Compound & Symmetry & Case & Method & Remark & Result \\
\hline
AuRbS$_{3}$ & C2/c, monoclinic & - & DFT-HSE06 & - & calculated least direct gap 3.00 eV; calculated band gap with spin-orbit coupling 2.85 eV \\
O$_{4}$SnTi & Cmmm, orthorhombic & platinum incorporated on the titanium sublattice (Pt$_{\mathrm{Ti}}$) & r²SCAN, against HSE06's band edges & - & defect's donor level, below the conduction-band bottom 2.32 eV; defect's deepest level, from the nearer band edge 1.08 eV \\
Be$_{2}$CaN$_{2}$ & I4/mcm, tetragonal & - & the study of doping limits (r²SCAN, against HSE06's band edges) & - & n-type doping limit below the conduction-band bottom -0.36 eV \\
(1 0 0) PtSi$_{3}$Sr surface & I4mm, tetragonal & - & DFT-r2SCAN & - & surface energy 0.96 J/m2 \\
CaMg3Cr8F48 & P-1 & anion: F & r²SCAN+U+rVV10 & - & energy of hydrolysis to HF -2.77 eV per H₂O \\
CsLaTe$_{3}$Zn & Cmcm, orthorhombic & - & an optimally tuned hybrid (PBE-based, with a spin-orbit correction) & - & calculated excess of the least direct gap over the band gap, by the optimally tuned hybrid 0.06 eV \\
(1 1 0) Cu$_{11}$In$_{9}$ surface & P2/m, monoclinic & - & DFT-r2SCAN & - & work function 4.29 eV \\
(21$\bar{3}$0) Ga$_{3}$O$_{9}$ScY$_{2}$ surface & P6$_{3}$cm, hexagonal & - & DFT-r2SCAN & - & surface energy 1.06 J/m2 \\
(0 1 1) Ga$_{6}$Mn$_{2}$Sc$_{3}$ surface & Pnma, orthorhombic & - & DFT-r2SCAN & on the Sc side of (011), with the saddle 0.44 eV below the gas & barrier to splitting gaseous NH3 in r2SCAN 0.00 eV \\
wolframite nickel tungstate & - & neutral tungsten vacancy (V$_{\mathrm{W}}$), W-rich limit & r²SCAN+U & - & defect formation energy 12.95 eV \\
(2 2 1) AuCu3-type NdPt$_{3}$ surface & - & - & DFT (LDA) & - & surface energy 1.68 J/m2 \\
Hf$_{2}$Mn$_{3}$Ta & P4/mmm, tetragonal & without spin polarization & DFT-r2SCAN & - & energy of formation 0.01 eV/atom \\
Hg$_{4}$MgS$_{5}$ & I$\bar{4}$m2, tetragonal & - & DFT-HSE06 & - & calculated band gap 0.96 eV \\
B$_{2}$C$_{2}$Y & P4/mbm, tetragonal & - & DFT-PBEsol & - & density 4.49 g/cm³; energy above competing phases -23 meV/atom; states at Fermi level 0.18 per eV per atom \\
Mn$_{3}$O$_{8}$Zn$_{2}$ & P4$_{3}$32, cubic & - & DFT-r2SCAN & - & bulk modulus 163 GPa \\
Cd3ClF5 & P2/m & - & r²SCAN+rVV10 & - & volume 14.6 Å³/atom \\